RPBE//r2SCAN+rVV10 predicts that the etch step (*O)3SiH + HF(g) + NH3(g) → (*O)2SiHF + *OH + NH3(g) (HF breaking the Si-O back bond, with NH3 as the proton's relay) on α-cristobalite SiO2(101) with 4.9 Si-H per nm² (1.63 nm² cell) (remark: r2SCAN+rVV10 missed its lab check on barriers; a better way to the gas may need less; a higher saddle may lie on the way; the saddle covers only a later part of the step) has a ΔE_overall (maximum of later-state minus earlier-state energy, incl. desorption) of 0.86 eV.